tetragonal YHf2Ga9 [P4/mmm] / r2SCAN / mean atomic volume 17.5 Å3/atom
monoclinic BaGa2GeO6 [C2/c] / r2SCAN / magnitude of the Ga quadrupole coupling constant 32.4 MHz / position of the highest-frequency peak in the gallium NQR spectrum 18.6 MHz / electric field gradient Vzz at Ge -2.68 ×10²¹ V/m² / EFG asymmetry (Ge) 0.81 / magnitude of the Ge quadrupole coupling constant 12.7 MHz / position of the highest-frequency peak in the germanium NQR spectrum 2.00 MHz
K2AgCoF6 [Immm] / r²SCAN+U / electric field gradient Vzz at Co 21.0 ×10²¹ V/m² / EFG asymmetry (Co) 0.07 / magnitude of the Co quadrupole coupling constant 213 MHz / position of the highest-frequency peak in the cobalt NQR spectrum 45.6 MHz
K2LaNb5O15 [P4/mbm] / HSE06 / calculated minimum direct band gap 3.70 eV / calculated band gap in the presence of spin-orbit coupling 3.34 eV
triclinic C16H15N5O [P-1] / r²SCAN+rVV10 shifted to the HSE06 gap / index of refraction at 589 nm for light polarized 46° from the c-axis 1.62 / refractive index n at 20° from [100] (λ = 589 nm) 1.84 / n (λ = 589 nm, E at 46° to b) 2.02
triclinic CuUF6 [P-1] / r²SCAN+U / mean atomic volume 15.2 Å3/atom
Ca2Ga2Al [C2/m] / r2SCAN / Ga 4s orbital occupancy per atom 1.3 / normalized first moment of the occupied Ga 4s projected density of states about EF -6.15 eV / Ga 4p orbital occupancy per atom 2.8 / normalized first moment of the occupied Ga 4p projected density of states about EF -1.98 eV / Al 3p orbital occupancy per atom 2.4 / normalized first moment of the occupied Al 3p projected density of states about EF -2.92 eV
tetragonal BaCoAm2S5 [I4/mcm] / r2SCAN / plasma frequency 0.58 eV / rms electron group velocity at EF 0.66 ×10⁵ m/s / ρ0 × λ 105 ×10⁻¹⁶ Ω m² / smallest principal plasma frequency 0.53 eV / ωp,max 0.67 eV / product of resistivity and electron mean free path along the most favourable axis 78.8 ×10⁻¹⁶ Ω m²
tetragonal SrAu6Al [P4/mmm] / r2SCAN / L* (CIELAB colour) 87 / a* (CIELAB colour) -2 / CIELAB b* (+ yellow, − blue) 18 / C* (CIELAB color) 18
orthorhombic TaNiRhIr [Pmmm] / r2SCAN / formation energy -0.57 eV atom⁻¹
TaNiPt [Ama2] / r2SCAN / calculated band gap in the presence of spin-orbit coupling 0.00 eV
cubic Fr2SnI6 [Fm-3m] / r²SCAN+rVV10 / conduction-band effective mass 0.24 m_e